According to RPBE+D3, triclinic NaLiH8N6C6O8 [P1] (remark: doubtful: it includes the strain energy of another functional's geometry) has an energy relative to the composition-weighted average of NaH4N3C3O4 and LiH4N3C3O4 in their P-1 forms of 2.679 meV atom⁻¹.